Computed values

tetragonal In2Zn5S8 (I-4m2), +1.6% uniaxial strain along [110], other dimensions held / DFT-r2SCAN / harmonic average of the effective mass of holes over crystal directions: 0.574 m_e
orthorhombic B4BiAsSb2 (Amm2), -0.8% biaxial strain in the (001) plane / HLE17 / calculated minimum direct band gap: 0.687 eV
trigonal ZnAs2 (P-3m1) / r2SCAN+D4 / DOS near E_F (about ±0.2 eV): 0.340 states/eV per atom / Fermi velocity averaged over the Fermi surface: 9.271 10⁵ m/s
monoclinic AgInSc2Se4 (P2/m) / PET-MAD-S 1.6 (machine-learned potential) / Voigt–Reuss–Hill shear modulus: 20.70 GPa / VRH Young's modulus: 54.52 GPa / Hill-averaged Poisson ratio: 0.317 / polycrystalline longitudinal sound velocity: 3.743 km s⁻¹ / isotropic aggregate V_S: 1.937 km s⁻¹ / elastic-constant Debye temperature T_D: 224.9 K
triclinic C10H12N2O8S2 (P-1) / HSE06+D3(BJ) / calculated minimum direct band gap: 5.159 eV
tetragonal Zn4Cu3Mn (P4/mmm), +0.75% biaxial strain in the (100) plane / MS1 / DOS near E_F (about ±0.2 eV): 0.323 states/eV per atom / near-E_F spin polarization: -22.21 % / highest spin magnetic moment among all atomic sites: 2.980 μ_B
monoclinic ordered SrAl1.5Ga0.5Se4 (Pm) / vdW-DF-C09 / harmonic average of the effective mass of holes over crystal directions: 0.687 m_e
orthorhombic CoCdF5 (Immm), +2.4% shear strain between [010] and [001] / vdW-DF-cx / magnetic moment per atom: 0.5 Bohr magnetons per atom
Cs4Mg2Cd2Sb3As (Fmm2) / DFT-r2SCAN / maximum first-shell Sb–neighbour separation r_max: 2.990 Å
orthorhombic AuCuAgI2Br2 (Ama2) / GFN1-xTB (tight binding) / polycrystalline longitudinal sound velocity: 2.159 km s⁻¹ / isotropic aggregate V_S: 1.066 km s⁻¹ / elastic-constant Debye temperature T_D: 112.3 K
trigonal AgCuTiF8 (P3m1), at 16 GPa / DFT-PBEsol / near-E_F spin polarization: -9.55 %
tetragonal ordered Hf0.5Zr0.5NbGa (P4/nmm) / PET-MAD-S 1.6 (machine-learned potential) / heat of formation: -0.5 eV per atom
cubic Cu7Ag (Fm-3m) / DFT-HSE06 (remark: doubtful: it includes the strain energy of another functional's geometry) / heat of formation: 0.1 eV per atom
tetragonal Al5Ni4Ti (P4/mmm), +2% biaxial strain in the (001) plane / DFT-PBEsol / DOS near E_F (about ±0.2 eV): 0.499 states/eV per atom / strain energy: 6.345 meV/atom / avg. in-plane stress (+ = tension): 3.990 GPa
purple plague (Al2Au) (Fm-3m), +1% biaxial strain in the (111) plane / SCAN / DOS near E_F (about ±0.2 eV): 0.294 states/eV per atom / Fermi velocity averaged over the Fermi surface: 11.13 10⁵ m/s / strain energy: 2.181 meV/atom / avg. in-plane stress (+ = tension): 2.047 GPa
cubic Pt3PdGe8 (Pm-3m), on the lattice of PdPt3Sn8 / DFT-PBEsol (remark: doubtful) / DOS near E_F (about ±0.4 eV): 0.497 states/eV per atom
orthorhombic ScLuSi2 (Amm2) / PET-OMat-S (machine-learned potential) / lowest optical phonon frequency at Γ (imaginary shown as negative): 150.0 cm⁻¹
trigonal ZnSnCdSe3 (P3m1) / DFT-PBEsol / cell parameter a: 3.969 Å / cell length c: 9.747 Å / volumetric mass density: 6.661 g/cm3 / mean distance to the closest neighbouring atom: 2.770 Å
tetragonal PtLaGe2Si (I4mm) / DFT-HSE06 / K_0: 115 GPa
Sc2Fe3Ir (R-3m), spins 120° order / DFT-PBEsol / DOS near E_F (about ±0.2 eV): 0.980 states/eV per atom / highest spin magnetic moment among all atomic sites: 1.528 μ_B / energy relative to the FM-initialized state: 86.53 meV per Fe atom
Sc2PdAu (P4/mmm) / PET-OMat-S (machine-learned potential) / K_0: 106 GPa
In2SnGeS4 (P2/m) / PET-OMat-S (machine-learned potential) / atomic volume: 23 A^3/atom
IrCu (I41/amd) / DFT-PBEsol (remark: without LO-TO splitting) / highest phonon wavenumber at q = 0 (without LO–TO splitting): 233 cm⁻¹
CuIrAl10 (Pmmm), +6.75% shear strain between [010] and [001] / DFT-PBEsol / DOS near E_F (about ±0.4 eV): 0.342 states/eV per atom / strain energy: 6.854 meV/atom / shearing stress (τ): 2.268 GPa
γ′-Co4N / DFT (LDA) / magnetic moment per atom: 1.2 Bohr magnetons per atom
trigonal InSiO3 (P-31m) / mTASK / electron band mass: 0.39 m_e
tetragonal GaNi2Pt (I-4m2) / DFT-r2SCAN / DOS near E_F (about ±0.2 eV): 1.257 states/eV per atom / Fermi velocity averaged over the Fermi surface: 2.193 10⁵ m/s
tetragonal CHN / HSE06+D3 / calculated energy band gap: 8.3 eV
Li4CdN2 (C2/m), +1.2% biaxial strain in the (0001) plane / DFT-HSE06 (remark: doubtful) / extinction coefficient at 589 nm: 0.000
orthorhombic Sn3Mg4S7 (Imm2) / r2SCANh / atomic volume: 21 A^3/atom
rhombohedral Al2Co3Ta3 (R32) / MACE-MPA-0 (machine-learned potential) / lowest optical phonon frequency at Γ (imaginary shown as negative): 50.62 cm⁻¹
monoclinic ZnSnPb2Se4 (Pm) / DFT-r2SCAN / heat of formation: -0.5 eV per atom